Calculated properties

## TiW (P4/mmm)
r²SCAN-L results
remark: doubtful: it includes the strain energy of another functional's geometry
energy relative to the Fd-3m order: 127.9 meV/atom